Computed values

r2SCAN+rVV10 run on K2PtTeS in Imm2, orthorhombic finished: hole effective mass along the a axis = 0.51 m_0, c-axis hole mass mh,c = 5.8 m_0, mh* (∥ b) = 14 m_0
DFT-r2SCAN run on Pb3O4 in P4_2/mbc, tetragonal finished: mh* (ab plane) = 1.9 m_0, c-axis hole mass mh,c = 1.5 m_0